DFT results

[LAK with a full core hole on r2SCAN geometries] amorphous InGaZnO4 of low density (5.24 g/cm³), O atom (of a hydroxyl; neighbours Ga at 1.94 Å (which has 5 O), In at 2.31 Å (6 O); H at 0.968 Å; 0.97 Å from the defect) at interstitial H (charge +1; as a hydroxyl; nearest metals Ga at 2.4 Å, Ga at 2.6 Å, In at 2.8 Å, In at 3.1 Å and Zn at 3.3 Å), 1 eV broadening, energy scale calibrated to ZnO's measured peak (remark: not checked against measurements; a learned potential made the glass; includes a lasting rearrangement of the glass): O K-edge absorption cross section at the 1st of 4 peaks = 1.29 Mb, X-ray absorption cross-section σ at the 2nd of 4 O K-edge peaks = 0.91 Mb, maximum cross-section of the 3rd of 4 peaks in the O K-edge absorption spectrum = 0.83 Mb, oxygen K-edge X-ray absorption cross section at peak 4 of 4 = 0.39 Mb